Calculated properties

According to r2SCAN+rVV10 shifted to the HSE06 gap, K5Br4F [I4/mmm] has a direct absorption edge (α = 1 μm⁻¹) of 5.49 eV, a theoretical absorption onset energy minus bandgap of 0.13 eV, a direct absorption edge (α = 10 μm⁻¹) of 6.63 eV, a direct optical absorption coefficient α at λ = 589 nm of 0.00 per μm and a photovoltaic efficiency limit of a 0.5 μm film from direct optical transitions of 0.0 %.
According to r2SCAN shifted to the HSE06 gap, monoclinic Bi2PmLi3S6 [C2/m, monoclinic] (remark: 4f levels left out) has a direct absorption edge (α = 1 μm⁻¹) of 3.12 eV, a theoretical absorption onset energy minus bandgap of 0.42 eV, a direct absorption edge (α = 10 μm⁻¹) of 3.33 eV, a direct optical absorption coefficient α at λ = 589 nm of 0.00 per μm and a photovoltaic efficiency limit of a 0.5 μm film from direct optical transitions of 3.0 %.
At the r2SCAN shifted to the HSE06 gap level, tetragonal LaGdP2O8 [I-4m2, tetragonal] shows a direct absorption edge (α = 1 μm⁻¹) of 7.43 eV, a theoretical absorption onset energy minus bandgap of 0.14 eV, a direct absorption edge (α = 10 μm⁻¹) of 8.96 eV, a direct optical absorption coefficient α at λ = 589 nm of 0.00 per μm and a photovoltaic efficiency limit of a 0.5 μm film from direct optical transitions of 0.0 %.
According to r2SCAN+U shifted to the HSE06 gap, triclinic Cr2Li6O7 [P-1, triclinic] has a direct absorption edge (α = 1 μm⁻¹) of 2.78 eV, a theoretical absorption onset energy minus bandgap of 0.10 eV, a direct absorption edge (α = 10 μm⁻¹) of 2.89 eV, a direct optical absorption coefficient α at λ = 589 nm of 0.00 per μm and a photovoltaic efficiency limit of a 0.5 μm film from direct optical transitions of 6.3 %.
According to r2SCAN shifted to the HSE06 gap, monoclinic Bi2B8O15 [P2_1, monoclinic] has a direct absorption edge (α = 1 μm⁻¹) of 6.32 eV, a theoretical absorption onset energy minus bandgap of 0.44 eV, a direct absorption edge (α = 10 μm⁻¹) of 6.46 eV, a direct optical absorption coefficient α at λ = 589 nm of 0.00 per μm and a photovoltaic efficiency limit of a 0.5 μm film from direct optical transitions of 0.0 %.
According to r2SCAN+rVV10 shifted to the HSE06 gap, trigonal Cu3CsS2 [P-3m1, trigonal] has a direct absorption edge (α = 1 μm⁻¹) of 2.86 eV, a theoretical absorption onset energy minus bandgap of 0.27 eV, a direct absorption edge (α = 10 μm⁻¹) of 2.95 eV, a direct optical absorption coefficient α at λ = 589 nm of 0.00 per μm and a photovoltaic efficiency limit of a 0.5 μm film from direct optical transitions of 5.5 %.
At the r2SCAN+rVV10 shifted to the HSE06 gap level, monoclinic BiErCl6 [C2, monoclinic] (remark: 4f levels left out) shows a direct absorption edge (α = 1 μm⁻¹) of 5.08 eV, a theoretical absorption onset energy minus bandgap of 0.04 eV, a direct absorption edge (α = 10 μm⁻¹) of 5.12 eV, a direct optical absorption coefficient α at λ = 589 nm of 0.00 per μm and a photovoltaic efficiency limit of a 0.5 μm film from direct optical transitions of 0.0 %.
According to r2SCAN+rVV10 shifted to the HSE06 gap, monoclinic Hg2Cr2O8·H2O [C2/c, monoclinic] has a direct absorption edge (α = 1 μm⁻¹) of 3.53 eV, a theoretical absorption onset energy minus bandgap of 0.08 eV, a direct absorption edge (α = 10 μm⁻¹) of 3.72 eV, a direct optical absorption coefficient α at λ = 589 nm of 0.00 per μm and a photovoltaic efficiency limit of a 0.5 μm film from direct optical transitions of 1.1 %.
At the r2SCAN shifted to the HSE06 gap level, monoclinic ZrCaGeO5 [C2/c, monoclinic] shows a direct absorption edge (α = 1 μm⁻¹) of 5.94 eV, a theoretical absorption onset energy minus bandgap of 0.27 eV, a direct absorption edge (α = 10 μm⁻¹) of 6.58 eV, a direct optical absorption coefficient α at λ = 589 nm of 0.00 per μm and a photovoltaic efficiency limit of a 0.5 μm film from direct optical transitions of 0.0 %.
At the r2SCAN shifted to the HSE06 gap level, monoclinic CsH5P2O8 [P2_1/c, monoclinic] shows a direct absorption edge (α = 1 μm⁻¹) of 8.53 eV, a theoretical absorption onset energy minus bandgap of 1.08 eV, a direct absorption edge (α = 10 μm⁻¹) of 9.31 eV, a direct optical absorption coefficient α at λ = 589 nm of 0.00 per μm and a photovoltaic efficiency limit of a 0.5 μm film from direct optical transitions of 0.0 %.
According to r2SCAN+rVV10 shifted to the HSE06 gap, triclinic C14H12ClNO2 [P-1, triclinic] has a direct absorption edge (α = 1 μm⁻¹) of 4.11 eV, a theoretical absorption onset energy minus bandgap of 0.04 eV, a direct absorption edge (α = 10 μm⁻¹) of 4.15 eV, a direct optical absorption coefficient α at λ = 589 nm of 0.00 per μm and a photovoltaic efficiency limit of a 0.5 μm film from direct optical transitions of 0.0 %.
At the r2SCAN+rVV10 shifted to the HSE06 gap level, KNaB2Cl8 [R-3] shows a direct absorption edge (α = 1 μm⁻¹) of 7.60 eV, a theoretical absorption onset energy minus bandgap of 0.10 eV, a direct absorption edge (α = 10 μm⁻¹) of 7.85 eV, a direct optical absorption coefficient α at λ = 589 nm of 0.00 per μm and a photovoltaic efficiency limit of a 0.5 μm film from direct optical transitions of 0.0 %.
At the r2SCAN shifted to the HSE06 gap with spin–orbit coupling level, orthorhombic Al2PbS4 [Cccm, orthorhombic] shows a direct absorption edge (α = 1 μm⁻¹) of 3.07 eV, a theoretical absorption onset energy minus bandgap of 0.17 eV, a direct absorption edge (α = 10 μm⁻¹) of 3.31 eV, a direct optical absorption coefficient α at λ = 589 nm of 0.00 per μm and a photovoltaic efficiency limit of a 0.5 μm film from direct optical transitions of 4.1 %.
At the r2SCAN shifted to the HSE06 gap level, tetragonal SrGeO4H2 [I-42d, tetragonal] shows a direct absorption edge (α = 1 μm⁻¹) of 6.26 eV, a theoretical absorption onset energy minus bandgap of 0.09 eV, a direct absorption edge (α = 10 μm⁻¹) of 6.86 eV, a direct optical absorption coefficient α at λ = 589 nm of 0.00 per μm and a photovoltaic efficiency limit of a 0.5 μm film from direct optical transitions of 0.0 %.
At the r2SCAN shifted to the HSE06 gap level, monoclinic Sc3Li2KS6 [C2/m, monoclinic] shows a direct absorption edge (α = 1 μm⁻¹) of 3.51 eV, a theoretical absorption onset energy minus bandgap of 0.83 eV, a direct absorption edge (α = 10 μm⁻¹) of 3.62 eV, a direct optical absorption coefficient α at λ = 589 nm of 0.00 per μm and a photovoltaic efficiency limit of a 0.5 μm film from direct optical transitions of 1.4 %.
At the r2SCAN+U shifted to the HSE06 gap level, La3CoAl2O9 [P-3m1] shows a direct absorption edge (α = 1 μm⁻¹) of 4.52 eV, a theoretical absorption onset energy minus bandgap of 0.13 eV, a direct absorption edge (α = 10 μm⁻¹) of 5.04 eV, a direct optical absorption coefficient α at λ = 589 nm of 0.00 per μm and a photovoltaic efficiency limit of a 0.5 μm film from direct optical transitions of 0.0 %.